An isolated sheet of copper aluminum sulfide (CuAl2S4) was studied in PBE+D3 (remark: doubtful), where its work function equals 6.58 eV. Within PBEsol, an isolated sheet of iridium oxide (two layers, turned 180°, O over O) is found to have a work function of 6.42 eV.